We ran DFT-HSE06 on ScRuZn₅ (#123) (under biaxial strain of +2.4% in the (001) plane) and found that its D(E) averaged from about 0.2 eV below to about 0.2 eV above EF is 0.549 states/eV per atom, its strain energy per atom is 5.451 meV/atom and its average in-plane stress (tensile positive) is 1.848 GPa.
When Ti₂Fe₃Al (#123) (+1% uniaxial strain parallel to [001]) is calculated with DFT-r2SCAN, the D(E) averaged from about 0.2 eV below to about 0.2 eV above EF is 0.839 states/eV per atom, the strain energy per atom is 1.049 meV/atom and the applied uniaxial stress (σ > 0 for tension) is 3.219 GPa.
We ran DFT-PBEsol on Zr₄Pt₂NiPd (#6) and found that its D(E) averaged from about 0.2 eV below to about 0.2 eV above EF is 0.775 states/eV per atom.
We ran r²SCAN-L on MoPt2Cu (I4/mmm) and found that its D(E) averaged from about 0.2 eV below to about 0.2 eV above EF is 0.815 states/eV per atom and its average vF is 3.065 10⁵ m/s.
When Co₂Al₃ (#164) is calculated with r²SCAN+rVV10, the D(E) averaged from about 0.2 eV below to about 0.2 eV above EF is 0.759 states/eV per atom.
We ran rVV10 on AgLa₂O₃H (#71) and found that its D(E) averaged from about 0.2 eV below to about 0.2 eV above EF is 0.111 states/eV per atom.
When K2NiF4-type SRO214 (P = 10 GPa) is calculated with AM05, the D(E) averaged from about 0.2 eV below to about 0.2 eV above EF is 0.444 states/eV per atom.
We ran vdW-DF-cx on LaNi₄Si (#65) and found that its D(E) averaged from about 0.2 eV below to about 0.2 eV above EF is 0.635 states/eV per atom.
When Ti₄GeC₂P (#187) (+0.5% uniaxial strain parallel to [112̄0]) is calculated with DFT-r2SCAN, the D(E) averaged from about 0.2 eV below to about 0.2 eV above EF is 0.380 states/eV per atom, the strain energy per atom is 0.280 meV/atom and the applied uniaxial stress (σ > 0 for tension) is 1.350 GPa.
We ran DFT-r2SCAN on HfAuZn4 (P6/mmm) (-2.4% uniaxial strain along [0001]) and found that its D(E) averaged from about 0.2 eV below to about 0.2 eV above EF is 0.330 states/eV per atom, its strain energy per atom is 5.586 meV/atom and its applied uniaxial stress (σ > 0 for tension) is -4.488 GPa.
We ran DFT-HSE06 on URhIn (#189) and found that its D(E) averaged from about 0.2 eV below to about 0.2 eV above EF is 0.649 states/eV per atom, its DOS spin polarization near EF is 11.05 % and its largest local spin magnetic moment μ_spin is 2.075 Bohr magnetons.
When CaZrPI (R3m) (on the lattice of SrZrPI) is calculated with DFT-r2SCAN (remark: doubtful: the average over energy may be far from the value at the Fermi level itself, and can even change the other way), the D(E) averaged from about 0.2 eV below to about 0.2 eV above EF is 0.454 states/eV per atom.
When iron diboride (#59) is calculated with DFT-r2SCAN, the D(E) averaged from about 0.2 eV below to about 0.2 eV above EF is 0.254 states/eV per atom.
When HfZrS₃ (#12) (+1.6% uniaxial strain parallel to [100]) is calculated with DFT-PBEsol, the D(E) averaged from about 0.2 eV below to about 0.2 eV above EF is 0.438 states/eV per atom, the strain energy per atom is 1.932 meV/atom and the applied uniaxial stress (σ > 0 for tension) is 1.941 GPa.
When KTlInTiCl₆ (#146) (+2% biaxial strain parallel to (112̄0), zero out-of-plane strain) is calculated with DFT-PBEsol, the D(E) averaged from about 0.2 eV below to about 0.2 eV above EF is 0.739 states/eV per atom, the DOS spin polarization near EF is 100 %, the largest local spin magnetic moment μ_spin is 0.831 Bohr magnetons, the strain energy per atom is 2.512 meV/atom and the average in-plane stress (tensile positive) is 0.644 GPa.
When Hf3NiC (Cmcm) is calculated with WC, the D(E) averaged from about 0.2 eV below to about 0.2 eV above EF is 0.645 states/eV per atom.
When Ag₅Al₂ (#2) is calculated with SG4, the D(E) averaged from about 0.2 eV below to about 0.2 eV above EF is 0.265 states/eV per atom.
When Cs4TlSb3 (Pmm2) (on the lattice of Cs4TlBi3) is calculated with DFT-PBEsol, the D(E) averaged from about 0.2 eV below to about 0.2 eV above EF is 0.379 states/eV per atom.
When Sc₂HfPd (#123) is calculated with DFT-HSE06, the D(E) averaged from about 0.2 eV below to about 0.2 eV above EF is 0.729 states/eV per atom and the average vF is 4.203 10⁵ m/s.
When BaRh₃Zn₂ (#191) is calculated with r²SCAN+SOC (remark: doubtful: the average over energy may be far from the value at the Fermi level itself, and can even change the other way), the D(E) averaged from about 0.2 eV below to about 0.2 eV above EF is 0.943 states/eV per atom.
When V3B4 (Immm) is calculated with HSEsol, the D(E) averaged from about 0.2 eV below to about 0.2 eV above EF is 0.281 states/eV per atom.
When Y₃PbC (#221) (under biaxial strain of -0.8% in the (110) plane) is calculated with MS2, the D(E) averaged from about 0.2 eV below to about 0.2 eV above EF is 0.463 states/eV per atom.
We ran TM on CrTiBr5 (Immm) and found that its D(E) averaged from about 0.2 eV below to about 0.2 eV above EF is 0.574 states/eV per atom, its DOS spin polarization near EF is 99.82 % and its largest local spin magnetic moment μ_spin is 3.903 Bohr magnetons.
We ran DFT (LDA) on Ag₃InSnBi (#146) (remark: doubtful) and found that its D(E) averaged from about 0.2 eV below to about 0.2 eV above EF is 0.311 states/eV per atom.